Calculated properties

wz-AlN:Zn,Si with 8.33% Zn and 8.33% Si as percentages of all cation sites, (0001) film, -1% biaxial strain, one Al$_{40}$Zn$_{4}$Si$_{4}$N$_{48}$ SQS / r2SCAN+rVV10 / average Born effective charge of Al perpendicular to the c axis: 2.56 e / mean Z*$_{∥}$(Al), parallel to c: 2.69 e / average Born effective charge of Zn perpendicular to the c axis: 1.71 e / mean Z*$_{∥}$(Zn), parallel to c: 1.88 e / average Born effective charge of Si perpendicular to the c axis: 3.08 e / mean Z*$_{∥}$(Si), parallel to c: 3.33 e
CH$_{3}$C(CH)CH$_{2}$* + O* → CH$_{3}$C(CH)CH* + OH* step on the (321) surface of Mo / harmonic transition-state theory on rev-vdW-DF2 (remark: this method missed its lab check on barriers) / log10 k$_{fwd}$ (s⁻¹ per site, unit coverages) at 200 °C: 3.7 / log10 k$_{fwd}$ (s⁻¹ per site, unit coverages) at 300 °C: 5.3 / log10 k$_{fwd}$ (s⁻¹ per site, unit coverages) at 400 °C: 6.4 / log10 of the backward rate constant in site⁻¹ s⁻¹ at 300 °C and unit coverages: 5.5
Al(CH$_{3}$CH(CH$_{2}$)CH$_{3}$)(CH$_{3}$) on the Al-terminated γ-TiAl(110) surface / rev-vdW-DF2 (remark: some starts fell apart, so it may be short-lived) / Bader net charge Q$_{ads}$: -0.66 e / adsorption-induced work function shift Δφ for a surface area of 1.37 nm² per adsorbate: -0.25 eV / highest-frequency harmonic mode of the adsorbate: 3000 cm^-1
the gas-phase dissociative electron attachment e⁻ + SiHFClBr → SiHClBr + F⁻ / CCSD(T)//ωB97X-D3(BJ) (remark: not checked against measurements) / minimum energy thermochemically required for the reaction at 0 K: 3.28 eV
a rearranged form of fluorinated monoclinic ZrO2(-111), with F, after adsorbing 6.0 HF per nm², 1.33 nm² cell / RPBE//r2SCAN+rVV10 (remark: a rebuilt layer, which a real surface needn't reach) / change in vacuum level on surface modification, aligned to the potential in the slab interior: -0.29 eV
Ti2PbC (space group P63/mmc) / PBEsol + Boltzmann transport (remark: the same calculation in r2SCAN missed its lab check) / phonon-limited electrical resistivity along a at 373 K: 18.0 μΩ cm / ρ$_{ph}$ along the c axis at 373 K: 61.8 μΩ cm / average electrical resistivity over crystal directions at 373 K, phonon scattering only: 23.6 μΩ cm
wurtzite GaN (space group P63mc), P on N's site next to interstitial H, charge 0, spin 1/2, about Cs symmetry, nucleus: Ga with 4 N at 1.95 to 1.97 Å and 1 H at 2.22 Å, 2.22 Å from the atom with the most spin, mean of 2 alike / DD-PBE0 on HSE06 geometries (remark: this charge is never the stable one) / nuclear quadrupole coupling constant (NQCC) of gallium-69: 4.73 MHz / spin density integrated over the atom's Voronoi cell: 0.009 electrons
the reaction MoF6* → MoF5* + F* on Si-terminated tetragonal MoSi2(112) precovered with 16.9 Si per nm², 1.24 nm² cell / optB88-vdW//rev-vdW-DF2 (remark: the same calculation in rev-vdW-DF2 missed its lab check on clean surfaces' barriers; the layer rearranges into a lower form than its reference; the layer has a lower arrangement that the search missed; the surface itself rearranges; counts from the reactant's rearranged layer; only an estimate, as no saddle converged; further bonds break past the saddle) / energy barrier for the surface reaction from the adsorbed initial state: 0.07 eV
a-TiO$_{2}$ with an OH site density of 4.1 sites/nm², reaction O-H* + HfCl4 → O-HfCl3* + HCl at a full inhibitor layer of (dimethylamino)trimethylsilane (bound by SiMe3(NMe2) + H* → SiC3H9* + C2H7N; 3.4 per nm²), less one molecule per cell,, 1.46 nm² supercell, gas pressure 10 Pa / transition-state theory on r2SCAN+rVV10 (remark: not checked against measurements; one patch of a glass that a learned potential made; with estimated vibrations) / activation energy of the reaction from the adsorbed state, from the local Arrhenius slope at 250 °C: 0.94 eV / base-10 logarithm of the Arrhenius A factor for reaction from the adsorbed precursor state in s⁻¹ at 250 °C: 13.1 / common logarithm of the forward reaction rate coefficient (per second, from the adsorbed state) at 250 °C: 4.1 / log10 of the reverse rate constant in s⁻¹ at 250 °C: 10.3 / log10 of the fraction of impinging molecules that react at 250 °C: 0.0
an O vacancy with added N near the interface of amorphous HfO2 on amorphous InGa3Zn2O8, 2.0 Å into the amorphous HfO2 from interface 1 / HISS (remark: one site in one model; includes a wider rearrangement of the stack; a lower structure may be missing; not checked against measurements) / energy of reaction for passivation, atoms referenced to N$_{2}$ molecules, Fermi energy at midgap of a-InGa$_{3}$Zn$_{2}$O$_{8}$ (negative = exothermic): -0.02 eV / energy change on passivation from NH$_{3}$, evolving 3/2 H$_{2}$, with the Fermi level at midgap of amorphous InGa$_{3}$Zn$_{2}$O$_{8}$ (exothermic < 0): 1.20 eV
zincblende Ge$_{0.5}$Si$_{0.5}$, substitutional iridium on the silicon site ($\mathrm{Ir_{Si}}$) / DFT-HSE06 / Ir–Ge nearest-neighbour bond length for charge +1: 2.41 Å / displacement of Ir from the lattice site in charge state +1: 0.07 Å / Ir–Ge nearest-neighbour bond length for charge 0: 2.38 Å / displacement of Ir from the lattice site in charge state 0: 0.06 Å / Ir–Ge nearest-neighbour bond length for charge -1: 2.34 Å / displacement of Ir from the lattice site in charge state -1: 0.27 Å
free-standing HfO$_{2}$ slab (parent phase: antipolar orthorhombic Pbca, orientation: (100), cation layers: 6), orientation given for a 10.0 × 5.2 × 5.0 Å bulk cell, each surface carrying 1 adsorbed H$_{2}$O per 26 Å² / r2SCAN+rVV10 (remark: not checked against measurements) / mean metal–ligand bond length of surface OH species attached to 2 metal centres: 2.09 Å / mean Bader charge of surface μ_2-OH: -0.66 e